First-principles data

compound & case & functional & remark & result \\
\hline
amorphous SiO2 surface bearing 4.1 OH groups per nm² & reaction [C4H9O3P]H* + MoO2Cl2 → [C4H9O3P]MoO2Cl* + HCl at a full inhibitor layer of butylphosphonic acid (bound by BuPO3H2 + OH* → PC4H10O3* + H2O; 3.4 per nm²), 1.45 nm² cell, gas at 10 Pa & transition-state theory on HSE06-D3(BJ)//r2SCAN+rVV10 & not checked against measurements; a chelated product may be lower; one patch of a glass that a learned potential made; the slab has a lower form; with estimated vibrations & base-10 logarithm of the reverse rate coefficient in s⁻¹ at 400 °C 12.1 \\
gas-phase dissociative electron attachment e⁻ + LaCl3(NHMe2) → LaCl2(NHMe2)⁻ + Cl & - & ωB97M-V//ωB97X-D3(BJ) & not checked against measurements & thermochemical onset at 0 K 5.03 eV \\